When Fr₂NaScBr₂Cl₄ in I4/mmm is calculated with DFT-PBEsol, the lowest ω_opt(Γ) (< 0 if imaginary) is 22.77 cm⁻¹, the relative permittivity ε_r (electronic contribution, averaged over directions) is 3.228, the directionally averaged long-wavelength refractive index is 1.797 and the linear birefringence (e-ray index minus o-ray index) is 0.018.
When Ca₃Mg₂Al in P4/mmm is calculated with r2SCAN+SOC, the density of states within about 0.4 eV of the Fermi energy is 0.647 states/eV per atom.
We ran SG4 on Sc₂ZnAl in P4/mmm (+3% biaxial strain in the (110) plane, other dimensions held) and found that its density of states within about 0.2 eV of the Fermi energy is 0.668 states/eV per atom, its mean magnitude of the group velocity on the Fermi surface is 3.472 10⁵ m/s, its E_strained − E_unstrained is 19.56 meV atom⁻¹ and its half-trace of the in-plane stress tensor (compression negative) is 5.404 GPa.
We ran DFT-r2SCAN on Cu₂GaScS₄ in I-42m and found that its D_calc is 3.904 g cm⁻³, its ⟨d_NN⟩ is 2.314 angstrom, its unit-cell edge length a is 5.493 angstrom, its c-axis lattice parameter is 10.43 angstrom and its average distance from the Sc site to its 4 nearest neighbors is 2.465 angstrom.
When double perovskite Sr₂AlTaO₆ is calculated with r2SCAN+D3(BJ)-ATM (remark: without LO-TO splitting), the highest phonon wavenumber at q = 0 (without LO–TO splitting) is 876 cm⁻¹.
We ran PET-MAD-S 1.6 (machine-learned potential) on NaLi3Be2Te4 in Cm and found that its volume per atom is 23.2 Å³ per atom.
We ran DFT-HSE06 on MgAl₂Se₄ in I-4 and found that its second-order elastic constant C33 is 52.53 GPa, its second-order elastic constant C44 is 30.98 GPa, its isotropic Poisson ratio (VRH) is 0.262, its polycrystalline longitudinal sound velocity is 4.185 km s⁻¹, its shear sound speed (polycrystalline) is 2.375 km s⁻¹ and its Debye temperature from elastic constants is 266.6 K.
When KMg2BO3Br2 in R32 is calculated with MS1, the hole effective mass m_h* harmonically averaged over directions is 2.418 m_0.
When Sc₃Bi₂Se in Immm is calculated with HSEsol, the bulk modulus B_0 is 76 GPa.
When AuAlS₂ in R-3m is calculated with r2SCAN+rVV10, the hole effective mass m_h* harmonically averaged over directions is 0.616 m_0.
We ran SevenNet-0 (machine-learned potential) on PtPd₃Mn₄ in I4/mmm (-2.4% uniaxial strain along [100]) and found that its ω_max(Γ) of the simulation cell is 225.2 cm⁻¹, its E_strained − E_unstrained is 1.706 meV atom⁻¹ and its uniaxial tensile stress (negative in compression) is -1.778 GPa.
When NiZnGe in Pmmm is calculated with SevenNet-0 (machine-learned potential), the polycrystalline shear modulus in the Voigt-Reuss-Hill approximation is 31.28 GPa, the VRH Young's modulus is 85.90 GPa, the isotropic Poisson ratio (VRH) is 0.373, the polycrystalline longitudinal sound velocity is 4.640 km s⁻¹, the shear sound speed (polycrystalline) is 2.088 km s⁻¹ and the Debye temperature from elastic constants is 283.2 K.
We ran DD-RSH-CAM on Lu₂CN₂O₂ in P6₃/mmc and found that its theoretical smallest valence-to-conduction band gap at the same k-point is 6.271 eV.
When LuNiF₆ in R-3 is calculated with DFT-r2SCAN (remark: doubtful: the cell isn't fully relaxed), the highest spin magnetic moment among all atomic sites is 2.256 μ_B.
When ordered In₀.₂₅Ga₀.₇₅As₀.₅Sb₀.₅ in Amm2 (at 6 GPa) is calculated with DFT-PBEsol, the lowest ω_opt(Γ) (< 0 if imaginary) is 22.42 cm⁻¹.
When Cu4Si2Te5S in Cm is calculated with PET-OMat-S (machine-learned potential), the volume per atom is 24.9 Å³ per atom.